Calculations on the band of the symmetric Si-C stretch of CH3 bonded to Si (mixed with the symmetric Si-O stretch of O bonded to two Si; one mode per cell) at the reacting site before the step O-SiMe3* + Sn(NMe2)4 → O-Sn(NMe2)3* + SiMe3(NMe2) (earlier: SiMe3(NMe2) binds at O-H and loses NMe2 as HNMe2) on α-cristobalite SiO2(101) surface with 4.9 single silanol groups per nm² (1.6 nm² cell) with rev-vdW-DF2 (remark: not checked against measurements; less sure, as it couples to atoms that were held) yield an IR intensity per cell with the field normal to the surface of 4.8 km/mol.